Calculated properties

a-InGaZnO₄ (6.9 OH/nm²), surface In atom (bonded to 4 O, and to C of the adsorbate; 1.4 Å below the adsorbate-free surface's top heavy atom) beside reacted CO (turned into CHO2 (with OH from the slab, on In and Zn)), coverage 0.86 per nm² / PBEsol ΔSCF on r²SCAN+rVV10 geometries (remark: its lab check passed, but had no case like this; one small patch, and a learned potential made the glass; the surface is metastable, as it has a lower form; its calibration, in a metal, may not carry over; other products may be lower) / core-level In 3d5/2 binding energy (from the vacuum level of the adsorbate-free surface, calibrated to one measured line) 449.46 eV